IrCl on Al/Ir-terminated IrAl(110) with 6.8 preadsorbed Al(CH3) per nm², periodic surface cell of 1.02 square nanometres
functional: rev-vdW-DF2
Bader net charge Q_ads: -2.87 e
Δφ on adsorption: 1.02 eV
wavenumber of the stiffest harmonic adsorbate mode: 293 cm⁻¹

interstitial N atom in the subsurface layers of the Al/Ru-terminated RuAl(110) slab, 4 N* per cell, areal density 5.3 nm⁻², weakest-binding one moved to its minimum-energy site in the first 2.15 Å under the surface, other N* staying adsorbed
functional: RPBE on rescaled rev-vdW-DF2 geometries
remark: the same calculation in rev-vdW-DF2 missed its lab check on pure metals
ΔE vs. N(ads): 1.13 eV

diamond (C), Hg_C defect, charge +1, spin 3/2, about Td symmetry, nucleus: C with 4 C at 1.52 to 1.54 Å, 3.66 Å from the atom with the most spin, mean of 12 alike
functional: HSE06
isotropic HFCC for ¹³C: 2.25 MHz
dipolar ¹³C hyperfine coupling constant T (A∥ = a_iso + 2T): 0.56 MHz
Voronoi spin population of the atom: 0.010 electrons
l = 0 projected spin population in the atom's PAW sphere: 0.001 electrons
p-orbital spin population in the atom's PAW sphere: 0.007 electrons

vitreous TiSi2O6, one H2O molecule, at one cell's bottleneck, in a ring of 5 Ti, 7 Si and 12 O atoms, centred 1.82 Å from the nearest atom of the undisturbed glass, closest contact H to O 2.02 Å
functional: r2SCAN+rVV10
remark: not checked against measurements; a learned potential made the glass; one of the path's saddles is unconfirmed, so the barrier may be too low; a lower path may be missing
permeation energy barrier ΔE_perm (top of the easiest pathway through the glass, with the free gas as zero): -0.18 eV
migration barrier from the lowest-energy site to the highest saddle point on the most favorable path through the glass: 0.94 eV
ZPE correction to the activation energy of permeation: 0.10 eV